According to r²SCAN+rVV10, MgTcCl6 (C2/m) has a hole DOS effective mass of 3.9 mₑ, an effective density of states for holes at T = 300 K of 1.9e+20 per cm³ and a separation of the two highest valence bands in the VBM spin channel of 0.12 eV.
According to r²SCAN+rVV10, NiZrSnS3 (P21/m) has a hole DOS effective mass of 3.0 mₑ, an effective density of states for holes at T = 300 K of 1.3e+20 per cm³ and an energy offset between the first and second valence bands of 0.18 eV.
According to r²SCAN+rVV10, HfTiS4 (C2/m) has a hole DOS effective mass of 2.8 mₑ, an effective density of states for holes at T = 300 K of 1.2e+20 per cm³ and an energy offset between the first and second valence bands of 0.01 eV.
At the r²SCAN+rVV10 level, Ca2Al(OH)6I·2H2O (P1) shows a hole DOS effective mass of 9.1 mₑ, an effective density of states for holes at T = 300 K of 6.9e+20 per cm³ and an energy offset between the first and second valence bands of 0.02 eV.
According to r²SCAN+rVV10, CuUCl6 (Cm) has a hole DOS effective mass of 16 mₑ, an effective density of states for holes at T = 300 K of 1.7e+21 per cm³ and a separation of the two highest valence bands in the VBM spin channel of 0.02 eV.
At the r²SCAN+U+rVV10 level, ScVO2Cl2 (Pmm2) shows a hole DOS effective mass of 6.2 mₑ, an effective density of states for holes at T = 300 K of 3.9e+20 per cm³ and a separation of the two highest valence bands in the VBM spin channel of 0.37 eV.
According to r²SCAN+rVV10, BaAg2RuBr8 (P-1) has a hole DOS effective mass of 3.9 mₑ, an effective density of states for holes at T = 300 K of 1.9e+20 per cm³ and a separation of the two highest valence bands in the VBM spin channel of 0.01 eV.
At the r²SCAN+rVV10 level, PaOBr (C2/m) shows a hole DOS effective mass of 13 mₑ, an effective density of states for holes at T = 300 K of 1.1e+21 per cm³ and a separation of the two highest valence bands in the VBM spin channel of 0.00 eV.
At the r²SCAN+rVV10 level, NaHgAlCl6 (C2) shows a hole DOS effective mass of 7.5 mₑ, an effective density of states for holes at T = 300 K of 5.2e+20 per cm³ and an energy offset between the first and second valence bands of 0.11 eV.
According to r²SCAN+rVV10, Lu(NO3)(OH)2 (P21) has a hole DOS effective mass of 18 mₑ, an effective density of states for holes at T = 300 K of 1.9e+21 per cm³ and an energy offset between the first and second valence bands of 0.00 eV.
At the r²SCAN+rVV10 level, La2SiO4I2 (P-1) shows a hole DOS effective mass of 3.0 mₑ, an effective density of states for holes at T = 300 K of 1.3e+20 per cm³ and an energy offset between the first and second valence bands of 0.02 eV.
According to r²SCAN+rVV10, ThSe2Br2 (C2/m) has a hole DOS effective mass of 6.9 mₑ, an effective density of states for holes at T = 300 K of 4.5e+20 per cm³ and an energy offset between the first and second valence bands of 0.39 eV.
At the r²SCAN+rVV10 level, beta-PtI2 (P21/c) shows a hole DOS effective mass of 4.6 mₑ, an effective density of states for holes at T = 300 K of 2.4e+20 per cm³ and an energy offset between the first and second valence bands of 0.00 eV.
At the r²SCAN+rVV10 level, GeS (Cmcm) shows a hole DOS effective mass of 0.28 mₑ, an effective density of states for holes at T = 300 K of 3.8e+18 per cm³ and an energy offset between the first and second valence bands of 1.01 eV.
According to r²SCAN+rVV10, ErI2Br (C2/m) has a hole DOS effective mass of 1.1 mₑ, an effective density of states for holes at T = 300 K of 3.1e+19 per cm³ and an energy offset between the first and second valence bands of 0.37 eV.
According to r²SCAN+rVV10, C6H12CaO12S2 (P-1) has a hole DOS effective mass of 10 mₑ, an effective density of states for holes at T = 300 K of 8e+20 per cm³ and an energy offset between the first and second valence bands of 0.04 eV.
According to r²SCAN+rVV10, SnSO4 (P-1) has a hole DOS effective mass of 1.2 mₑ, an effective density of states for holes at T = 300 K of 3.1e+19 per cm³ and an energy offset between the first and second valence bands of 0.28 eV.
At the r²SCAN+U+rVV10 level, V2O2(OH)3 (Cm) shows a hole DOS effective mass of 7.9 mₑ, an effective density of states for holes at T = 300 K of 5.6e+20 per cm³ and a separation of the two highest valence bands in the VBM spin channel of 0.13 eV.
At the r²SCAN+rVV10 level, TlAsO2 (Cc) shows a hole DOS effective mass of 5.6 mₑ, an effective density of states for holes at T = 300 K of 3.3e+20 per cm³ and an energy offset between the first and second valence bands of 0.32 eV.
At the r²SCAN+rVV10 level, AgH3F6 (P-1) shows a hole DOS effective mass of 5.8 mₑ, an effective density of states for holes at T = 300 K of 3.5e+20 per cm³ and an energy offset between the first and second valence bands of 0.30 eV.
At the r²SCAN+rVV10 level, ZrGeF6 (P2/c) shows a hole DOS effective mass of 2.8 mₑ, an effective density of states for holes at T = 300 K of 1.2e+20 per cm³ and an energy offset between the first and second valence bands of 0.27 eV.
According to r²SCAN+rVV10, Na2(NH3)H2 (Cm) has a hole DOS effective mass of 1.6 mₑ, an effective density of states for holes at T = 300 K of 5.2e+19 per cm³ and an energy offset between the first and second valence bands of 2.25 eV.
At the r²SCAN+rVV10 level, ThIBr3 (C2/m) shows a hole DOS effective mass of 1.9 mₑ, an effective density of states for holes at T = 300 K of 6.5e+19 per cm³ and an energy offset between the first and second valence bands of 0.10 eV.
According to r²SCAN+rVV10, Au2SeBr3 (P-1) has a hole DOS effective mass of 1.7 mₑ, an effective density of states for holes at T = 300 K of 5.4e+19 per cm³ and an energy offset between the first and second valence bands of 0.07 eV.